compound & space group & functional & result \\
\hline
In$_2$AuPtTi$_2$ & P$\bar{6}$m2 & LDA & electronic density of states near the Fermi level (within about 0.2 eV) 0.779 states/eV per atom \\
ScCaSeS & R3m & WC & electronic density of states near the Fermi level (within about 0.2 eV) 0.457 states/eV per atom; mean Fermi velocity ⟨v$_F$⟩ 4.693 10⁵ m/s \\